Computed values

LiGdCu2As2 (P-3m1) by r²SCAN → net magnetization 1.17 μ_B/atom
BaInNpBr6 (P-31c) by r2SCAN+U → net magnetization 0.44 μ_B/atom
Zr5CoPb3 (P63/mcm) by r²SCAN → net magnetization 0.07 μ_B/atom
Cs2RbCrO4 (C2) by r2SCAN+U → net magnetization 0.12 μ_B/atom